Compound, Space group, System, Method, Remark, Result
alpha-quartz germanium oxide, -, "Va_O-Hf_Ge associate, charge state +2", r2SCAN meta-GGA, -, atoms-in-molecules (AIM) charge of one oxygen atom 3.6 Å from the defect's center -1.25 e; atoms-in-molecules (AIM) charge of one oxygen atom 3.7 Å from the defect's center -1.25 e; atoms-in-molecules (AIM) charge of one germanium atom 3.9 Å from the defect's center 2.47 e; atoms-in-molecules (AIM) charge of one oxygen atom 4.5 Å from the defect's center -1.31 e; atoms-in-molecules (AIM) charge of one germanium atom 4.7 Å from the defect's center 2.47 e; atoms-in-molecules (AIM) charge of one oxygen atom 4.8 Å from the defect's center -1.28 e
aqueous cleavage of the Si-C bond of Si(OH)F2-CH2SiH3 (a cluster model of SiC or SiCO) by F⁻ with NH4⁺, -, "associative reaction path, 1 M etchant as a preformed complex, 3 added explicit waters", PBE0-D3(BJ)/SMD//B3LYP-D4, this method missed its lab check, "free energy of the pre-reaction complex with respect to the isolated reactants at 25 °C 10.0 kJ mol⁻¹; Gibbs free energy of the first transition state (Si-F bond formation) relative to the separated reactants at 25 °C 24.7 kJ mol⁻¹; Gibbs free energy of the intermediate (adduct) relative to the separated reactants at 25 °C 9.2 kJ mol⁻¹; relative Gibbs free energy of transition state 2 vs. separated reactants, Si–O bond forming, Si–C bond breaking and H transfer, at 25 °C 137.3 kJ mol⁻¹; Gibbs free energy of the product complex relative to the separated reactants at 25 °C -81.2 kJ mol⁻¹"
Cu substituting for Ti at the Σ5 (310)[001] symmetric tilt grain boundary in rock-salt TiN, -, "solute swapped for a Ti atom 2.1 Å from the plane of the boundary, one per 0.57 nm² of boundary area", r2SCAN meta-GGA, not checked against measurements, "solute binding energy relative to a substitutional site in bulk TiN, negative if bound -0.72 eV"
SnO, P4/nmm, "litharge structure, in tension along [001], other stresses relaxed", r2SCAN+rVV10, -, transverse strain perpendicular to the loading direction and to [100] at 13.8% tensile strain -0.7 %; transverse strain perpendicular to the loading direction and to [100] at 15% tensile strain -0.7 %; transverse strain perpendicular to the loading direction and to [100] at 17.5% tensile strain -0.8 %; transverse strain perpendicular to the loading direction and to [100] at 20% tensile strain -0.9 %
B occupying an interstitial site under the N-terminated (10-11) surface of epsilon-TaN, -, "1.2 B/nm², most stable site at depth ≤ 2.15 Å", rev-vdW-DF2, "metastable, as a structure with a displaced host atom lies over 1 eV lower", "smallest of the three boron vibration frequencies in the rigid-lattice approximation 339 cm^-1; ν_mid(B) (middle of 3 modes, fixed host) 595 cm^-1; ν_max(B) (highest of 3 modes, fixed host) 893 cm^-1"
gallium(III) nitride, -, "point defect Taᵢ, charge state +3", r2SCAN meta-GGA, "such values missed their lab check, which had only other elements; metastable, as the same atoms form a lower defect", "Ga 2p EB(defective) − EB(pristine) in the initial-state picture for an atom 1.2 Å from the defect centre 2.05 eV; mean initial-state Ga 2p binding energy shift of 2 atoms at 2.6 Å from the defect centre, relative to the pristine crystal 1.70 eV; mean initial-state Ga 2p binding energy shift of 2 atoms at 2.9 Å from the defect centre, relative to the pristine crystal 1.79 eV; Ga 2p EB(defective) − EB(pristine) in the initial-state picture for an atom 3.7 Å from the defect centre 1.70 eV; Ga 2p EB(defective) − EB(pristine) in the initial-state picture for an atom 4.2 Å from the defect centre 1.14 eV"
H_i near the a-HfO₂/1L-MoS₂ interface, -, "0.4 Å into monolayer MoS₂ from interface 2, bonded to 1 O in charge state +1 and to 1 Hf in charge state -1", HSE06+D3(BJ), one site in one model, "net spin magnetic moment in charge state -1 0.00 μ_B; d(H–Hf), shortest bond of the H atom, q = -1 1.926 angstrom; IAO partial charge on H (charge state -1) -0.36 e"
amorphous 10:1:1 indium-gallium-zinc oxide, -, "O atom (bonded to 3 In at 2.06 to 2.11 Å), non-defective cell, melt-quench realization 7", LAK on r2SCAN geometries, such values missed their lab check; a learned potential made the glass, ¹⁷O quadrupolar coupling constant C_Q 3.15 MHz
amorphous InZnO_x (In/Zn = 1/1), -, "O atom (bonded to 4 In; 3.09 Å from the defect) at interstitial H (charge -1; as a hydroxyl; nearest metals In at 2.6 Å, In at 2.7 Å, In at 3.2 Å, In at 3.2 Å and In at 3.4 Å)", LAK on r2SCAN geometries, "such values missed their lab check; a learned potential made the glass; it may ionize in a larger cell; metals trap two of the electrons, and in HSE06 such forms are almost never as stable as charge +1", ¹⁷O quadrupolar coupling constant C_Q 2.31 MHz
amorphous InGaO_x (In/Ga = 2/1), -, "O atom (bonded to 3 In; to 4 In without the defect; 2.70 Å from the defect) at an O vacancy holding one H (charge -1; as H on metal; the missing O was bonded to 4 In; nearest metals In at 2.0 Å, In at 2.2 Å, In at 2.4 Å, In at 2.6 Å and Ga at 3.4 Å)", LAK on r2SCAN geometries, "such values missed their lab check; a learned potential made the glass; it may ionize in a larger cell; metals trap two of the electrons, and in HSE06 such forms are almost never as stable as charge +1; includes a lasting rearrangement of the glass", ¹⁷O quadrupolar coupling constant C_Q 4.02 MHz
N on O's site in amorphous In-Ga-Zn oxide (In:Ga:Zn = 2:2:1), -, "at an O site originally bonded to Ga at 1.85 Å, Ga at 1.86 Å, In at 2.25 Å", HISS, "a learned potential made the glass; not checked against measurements, and a related check on crystals missed; a single hole may be bound too weakly; one site in one model", (+/0) level's depth below the conduction band minimum 1.32 eV; (+/0) level relative to the valence band maximum 2.06 eV
Al-terminated NiAl(100) with adsorbed CpH, -, -, r2SCAN+rVV10//rev-vdW-DF2, the same calculation in rev-vdW-DF2 missed its lab check on binding energies, "ΔG of adsorption at 200 °C and a pressure of 10 Pa, harmonic adsorbate model -1.41 eV; ΔG of adsorption at 300 °C and a pressure of 10 Pa, harmonic adsorbate model -1.12 eV; ΔG of adsorption at 400 °C and a pressure of 10 Pa, harmonic adsorbate model -0.83 eV"